First-principles data

When La2AgSi in Amm2 is calculated with r²SCAN, the total magnetic moment per atom is 0.19 μB/atom.

When Tl2MnBrCl3 in Immm, #71 is calculated with r2SCAN+U+rVV10, the total magnetic moment per atom is 0.00 μB/atom.

We ran r2SCAN+U on InMoO4 in C2/c, #15 and found that its total magnetic moment per atom is 0.00 μB/atom.

We ran r²SCAN on Y8Te in P-62m and found that its total magnetic moment per atom is 0.00 μB/atom.

When Cu2ZnB2O6 in P21/c, #14 is calculated with r2SCAN+U, the total magnetic moment per atom is 0.00 μB/atom.

When AcCoGeH in P4/nmm, #129 is calculated with r²SCAN, the total magnetic moment per atom is 0.00 μB/atom.

We ran r2SCAN+U on Ni4O(PO4)2 in P-1, #2 and found that its total magnetic moment per atom is 0.00 μB/atom.

When Ba6RhSb2 in P-62m, #189 is calculated with r2SCAN+rVV10, the total magnetic moment per atom is 0.00 μB/atom.

We ran r²SCAN on Ta3MoS6 in P6322 and found that its total magnetic moment per atom is 0.00 μB/atom.

We ran r²SCAN on Mn5Ga2Si in I4/mmm, #139 and found that its total magnetic moment per atom is 0.84 μB/atom.

When Ti13Co2 in P-1 is calculated with r²SCAN, the total magnetic moment per atom is 0.00 μB/atom.

When Sr5In in C2/m, #12 is calculated with r²SCAN, the total magnetic moment per atom is 0.00 μB/atom.

When Gd4Si2O7Se3 in I41/amd, #141 is calculated with r²SCAN, the total magnetic moment per atom is 0.00 μB/atom.

We ran r2SCAN+rVV10 on RbMnAlTe3 in Cmcm, #63 and found that its total magnetic moment per atom is 0.00 μB/atom.

When LiPaBr4 in C2/m, #12 is calculated with r2SCAN+rVV10, the total magnetic moment per atom is 0.33 μB/atom.

We ran r2SCAN+U+rVV10 on AgPbMnBr6 in P312 and found that its total magnetic moment per atom is 0.45 μB/atom.